Simulation summary

We ran r2SCAN on La on Ga's site in zinc-blende GaP in F-43m (neutral) (remark: rough, as an atom is too loosely held to be harmonic) and found that its La–P stretching force constant for the 4 nearest P neighbors is 7.3 eV/Å².